First-principles data

## LiBeSb (space group F-43m, No. 216)
HSE06 results
remark: without LO-TO splitting
top zone-centre optical mode: 468 cm^-1

## In(SH)S (space group Pmn21, No. 31)
r²SCAN results
remark: without LO-TO splitting
top zone-centre optical mode: 2375 cm^-1

## CsRb2LuF6 (space group P21/c, No. 14)
r²SCAN results
remark: without LO-TO splitting
top zone-centre optical mode: 480 cm^-1

## SrCdAsH (space group P3m1, No. 156)
r²SCAN results
remark: without LO-TO splitting
top zone-centre optical mode: 1143 cm^-1

## MgBe2Cl6 (space group C2/c, No. 15)
r²SCAN+rVV10 results
remark: without LO-TO splitting
top zone-centre optical mode: 602 cm^-1

## TlAcSe2 (space group R-3m, No. 166)
r²SCAN results
remark: without LO-TO splitting
top zone-centre optical mode: 141 cm^-1

## CsSbO(OH)4 (space group P-1, No. 2)
HSE06 results
remark: without LO-TO splitting
top zone-centre optical mode: 3724 cm^-1

## RbTlCl2 (space group Fm-3m, No. 225)
r²SCAN+rVV10 results
remark: without LO-TO splitting
top zone-centre optical mode: 143 cm^-1